Calculated properties

α-aluminum(III) oxide, H–La complex (H_i–La_Al), charge 0, spin 1/2, about C1 symmetry, nucleus: Al with 6 O at 1.86 to 1.98 Å and 1 H at 1.90 Å, 1.9 Å from the atom with the most spin
functional: HSE06 hybrid DFT
remark: this charge is never the stable one; the isotropic part lacks core polarization
principal ²⁷Al hyperfine value (smallest in size): -22.6 MHz
principal ²⁷Al hyperfine value (middle in size): -32.6 MHz
principal ²⁷Al hyperfine value (largest in size): -32.7 MHz

wurtzite aluminium nitride (P63mc), vacancy–Ga complex (VN–GaAl), charge -2, spin 1/2, about Cs symmetry, nucleus: Al with 4 N at 1.88 to 1.91 Å, 3.32 Å from the atom with the most spin, mean of 2 alike
functional: HSE06 hybrid DFT
remark: the isotropic part lacks core polarization
principal ²⁷Al hyperfine value (smallest in size): 14.4 MHz
principal ²⁷Al hyperfine value (middle in size): 14.5 MHz
principal ²⁷Al hyperfine value (largest in size): 17.6 MHz

cubic yttrium sesquioxide (Ia-3), Al replacing Y (AlY), charge +2, spin 1, on the Y site with 6 O at a mean 2.28 Å, about C2 symmetry, nucleus: Al with 4 O at 1.82 to 1.86 Å, part of the defect, 2.89 Å from the atom with the most spin
functional: HSE06 hybrid DFT
remark: the isotropic part lacks core polarization
principal ²⁷Al hyperfine value (smallest in size): -4.21 MHz
principal ²⁷Al hyperfine value (middle in size): -4.66 MHz
principal ²⁷Al hyperfine value (largest in size): -4.90 MHz

A-lanthanum sesquioxide, N–Al complex (NO–AlLa), charge 0, spin 1/2, on the O site with 6 La at a mean 2.73 Å, about Cs symmetry, nucleus: Al with 4 O at 1.79 to 1.81 Å, part of the defect, 3.57 Å from the atom with the most spin
functional: HSE06 hybrid DFT
remark: this charge is never the stable one; the isotropic part lacks core polarization
principal ²⁷Al hyperfine value (smallest in size): -1.00 MHz
principal ²⁷Al hyperfine value (middle in size): -2.14 MHz
principal ²⁷Al hyperfine value (largest in size): -2.24 MHz